First-principles data

Q: What does rev-vdW-DF2 give for Al(CH2CHCH2)I adsorbed on Al/Ni-terminated NiAl(110)?
A: The Al-I bond length of the adsorbed species is 2.65 Å.

Task: estimate the rev-vdW-DF2 result for Al(CH3CH(CH3)O)I adsorbed on Al-terminated γ-TiAl(110).
Answer: Al-I bond length of the adsorbed species 2.58 Å

Q: What does rev-vdW-DF2 give for AlH(CH3)I adsorbed on Al-terminated θ-CuAl2(001)?
A: The Al-I bond length of the adsorbed species is 2.66 Å.